compound	case	method	remark	result
w-AlN	Ru_i defect, direction-averaged, q = +2, n_def = 1e20 cm⁻³, carrier-phonon scattering not included	HSE06 (partly with r2SCAN force constants) + T-matrix and Boltzmann transport	the same calculation in r2SCAN missed its lab check on dopants that give free carriers; the defect's scattering is probably a little low	phonon thermal conductivity at 300 K with mean free paths limited to 20 nm by boundary scattering 24.7 W m⁻¹ K⁻¹; phonon thermal conductivity at 300 K with mean free paths limited to 100 nm by boundary scattering 45.9 W m⁻¹ K⁻¹; phonon thermal conductivity at 300 K with mean free paths limited to 1000 nm by boundary scattering 72.2 W m⁻¹ K⁻¹
bixbyite In2O3	Na_i defect, 1×10²⁰ cm⁻³ of defects in the +1 charge state, neglecting phonon-carrier scattering	PBEsol (partly with r2SCAN force constants) + T-matrix and Boltzmann transport	the same calculation in r2SCAN missed its lab check on dopants that give free carriers; the defect's scattering is probably a little low	lattice thermal conductivity at 300 K with defect scattering from force-constant changes only (defect mass neglected) 11.7 W m⁻¹ K⁻¹